First-principles data

crystal & space group & system & theory & result \\
\hline
Li4CuBr5 & R3m & uniaxially strained by +2% along [11-20], zero transverse strain & PBEsol & hole conductivity effective mass (directional harmonic mean) 1.093 m_0; E_strain 0.994 meV/atom; uniaxial stress σ (positive in tension) 0.764 GPa \\
InN & P63/mmc & - & PBEsol & energy relative to the R3m phase 328.0 meV/atom \\